DFT results

LaRhPdGe2 in P4/nmm was studied in DFT-r2SCAN, where its mean Bader charge (La) equals 1.61 e, its mean Bader charge (Rh) equals -0.93 e, its mean Bader charge (Pd) equals -0.60 e and its mean Bader charge (Ge) equals -0.04 e.
Within r2SCAN + spin-orbit coupling, LiBa2TcH6 in P-3m1, #164 is found to have a valence spin splitting of 0.00 meV, a valence spin splitting coefficient α of 0.00 eV Å, a conduction spin splitting of 0.00 meV and a conduction spin splitting coefficient α of 0.00 eV Å.
Within DFT-r2SCAN, PdAu2Ga3 in Pmc21 is found to have a reflectance (450 nm) of 67 %, a reflectance (550 nm) of 68 %, a reflectance (633 nm) of 66 % and a reflectance (650 nm) of 65 %.
Within DFT-r2SCAN, Zr5TiN6 in C2/m, #12 is found to have an interband ε2 (3 eV) of 1.3 and an interband ε2 (5 eV) of 4.8.
Within DFT-r2SCAN, CaLaPtSi3 in Fmmm, #69 is found to have an interband ε2 (0.5 eV) of 29, an interband ε2 (0.75 eV) of 32, an interband ε2 (1 eV) of 20, an interband ε2 (1.25 eV) of 16, an interband ε2 (1.5 eV) of 17 and an interband ε2 (2 eV) of 21.
Al2Sn(BO3)2F2 in I4_1/amd, #141 was studied in DFT-r2SCAN, where its mean electron mass equals 1.40 m_e.
Within DFT-r2SCAN, ScMg2Rh in P4mm, #99 is found to have a mean Bader charge (Sc) of 1.39 e, a mean Bader charge (Mg) of 0.59 e and a mean Bader charge (Rh) of -2.56 e.
Within DFT-r2SCAN, CaY2Au4Zn in R-3m, #166 is found to have a permittivity at 633 nm (ε1) of -7.3 and a permittivity at 633 nm (ε2) of 11.
Within r2SCAN shifted to the HSE06 gap, Sr4F9 in I4/mmm is found to have a calculated onset above band gap of 0.07 eV, an onset of direct absorption at 10 per μm of 1.92 eV and an efficiency of an ideal solar cell 0.5 μm thick by direct absorption of 27.0 %.
Sc3Hf2TaN6 in C2/m, #12 was studied in DFT-r2SCAN, where its daylight through a 10 nm film equals 75 %, its width of hyperbolic range equals 0.00 eV and its mean interband ε2 from 800 to 2500 nm equals 28.
HfRuP in Pnma, #62 was studied in DFT-r2SCAN, where its reflectance (450 nm) equals 50 %, its reflectance (550 nm) equals 51 %, its reflectance (633 nm) equals 52 % and its reflectance (650 nm) equals 52 %.
Sc5CBi2Sb in P4/mmm, #123 was studied in DFT-r2SCAN, where its states at the Fermi level equals 0.66 per eV per atom.
Within DFT-HSE06, Cs2RbTiF6 in P-1, #2 is found to have a calculated band gap of 3.30 eV.
Within DFT-r2SCAN, LaAu3Sn in Cmcm is found to have a states at the Fermi level of 0.44 per eV per atom.
Within r2SCAN+rVV10, CsBeP in P4/nmm, #129 is found to have a mean Bader charge (Cs) of 0.59 e, a mean Bader charge (Be) of 1.60 e and a mean Bader charge (P) of -2.19 e.
Within DFT-r2SCAN, SrLaIn6 in P4/mmm, #123 is found to have a width of hyperbolic range of 0.00 eV and a mean interband ε2 from 800 to 2500 nm of 52.